Q: What does r2SCAN give for an O atom (bonded to 3 In at 1.99 to 2.11 Å) in amorphous In-Ga-Zn oxide (In:Ga:Zn = 5:1:3) (defect-free, quenched sample 4) (remark: such values missed their lab check; a learned potential made the glass)?
A: The ¹⁷O NMR quadrupolar coupling parameter C_Q is -4.00 MHz and the quadrupolar asymmetry is 0.74.

Q: What does HSE06 on r²SCAN+rVV10 geometries give for polar orthorhombic (Pca21) HfO2 with Ca on 3.12% of the cation sites and compensating vacancies on 1.56% of the O sites ((001) film at +2% biaxial strain, one quasi-random Hf31CaO63 cell, uniform polarization reversal through the tetragonal structure) (remark: not checked against measurements; the tetragonal structure is no minimum here, so the path may pass by others)?
A: The transition-state energy for polarization switching, relative to the initial polar state is 57.9 meV per formula unit.

Q: What does ωB97X-D3(BJ) give for gaseous Sn(NHMe)(NEtMe)⁻ (doublet, anion of: (ethylmethylamido)(methylamido)tin)?
A: The zero-point vibrational energy is 4.405 eV.

Q: What does ωB97M-V//ωB97X-D3(BJ) give for the gas-phase dissociation TeCl(NEtMe)⁺ → TeCl + NEtMe⁺ (rearranged) (remark: not checked against measurements; the ion is at best metastable)?
A: The dissociation energy (T = 0 K) is -0.67 eV.

Task: estimate the HSE06 on r²SCAN+rVV10 geometries result for polar orthorhombic (Pca21) ZrO2 with Ti on 6.25% of the cation sites (clamped to the polar phase's (001) plane at 0% biaxial strain, in its own lowest orientation, one quasi-random Zr30Ti2O64 cell) (remark: not checked against measurements).
Answer: HOMO energy relative to the polar Pca2_1 film, anion-aligned 0.00 eV and conduction band minimum relative to that of the polar Pca21 film (aligned at the anions) 0.00 eV

Task: estimate the binary-encounter-Bethe (BEB) theory on Hartree-Fock orbitals with an ωB97M-V threshold result for gaseous LiCl (name: lithium chloride) (remark: not checked against measurements).
Answer: σ_max (total electron-impact ionization) 6.19 Å² and peak position of the electron-impact ionization cross section 55 eV

Q: What does r2SCAN give for layered hexagonal (held flat) AlN with Cr on 41.7% of the cation sites (stress-free, one quasi-random Al28Cr20N48 cell) (remark: not checked against measurements; an electronic state is unsure)?
A: The cell length a is 3.368 angstrom and the cell length c is 4.132 angstrom.

Q: What does ωB97M-V//ωB97X-D3(BJ) give for the dissociation of RhOBr2 into RhBr2 and O in the gas phase (remark: not checked against measurements; unsure, as CCSD(T) disagrees)?
A: The D_0 is 3.22 eV.

Q: What does r2SCAN give for a Ga atom (with a share of the trapped electrons; neighbours O at 1.90, 1.95 and 1.95 Å; nearest metal Ga at 2.50 Å; 1.09 Å from the defect) at an O vacancy holding one H (charge -1; as H on metal; the missing O was bonded to 2 Ga and 2 Zn; nearest metals Ga at 1.1 Å, Ga at 1.7 Å, Zn at 2.5 Å, Ga at 3.2 Å and Zn at 3.4 Å) in gallium zinc oxide (amorphous, 2 Ga per 1 Zn) (remark: such values missed their lab check; a learned potential made the glass; metals trap two of the electrons, and in HSE06 such forms are almost never as stable as charge +1; includes a lasting rearrangement of the glass)?
A: The ⁷¹Ga NMR quadrupolar coupling parameter C_Q is -25.9 MHz and the quadrupolar asymmetry is 0.63.

Q: What does transition-state theory with Eckart tunneling on ωB97M-V//ωB97X-D3(BJ) give for the gas-phase reaction Ru(chd)(CO)2 + Si(NH2)4 → RuH(NHSi(NH2)3)(chd)(CO)2 (second reactant: a molecular model of an amino group; surface modeled: silicon nitride; chd: 1,3-cyclohexadiene) (remark: not checked against measurements)?
A: The log₁₀ of the second-order rate constant (cm³ molecule⁻¹ s⁻¹) in the infinite-pressure limit at 100 °C is -26.2, the log₁₀ of the second-order rate constant (cm³ molecule⁻¹ s⁻¹) in the infinite-pressure limit at 200 °C is -24.0, the log₁₀ of the second-order rate constant (cm³ molecule⁻¹ s⁻¹) in the infinite-pressure limit at 300 °C is -22.6 and the log₁₀ of the second-order rate constant (cm³ molecule⁻¹ s⁻¹) in the infinite-pressure limit at 400 °C is -21.5.

Q: What does ωB97M-V/SMD//B3LYP-D4 give for the second transition state in the aqueous cleavage of the Ti-N bond of Ti(OH)3-NH2 (a cluster model of the oxidised surface of a nitride of Ti) by HF (3 further explicit waters, etchant at 1 mol/L, a path on which the metal first binds the new group; at this point: Ti-N breaks)?
A: The WBI(Ti–N_leaving) is 0.06, the central Ti atomic charge (IAO) is 1.55 e and the IAO partial charge of the leaving nitrogen atom is -0.86 e.

Task: estimate the ωB97X-D3(BJ) result for gaseous GeMe (name: methylgermanium).
Answer: germanium–carbon distance 1.985 angstrom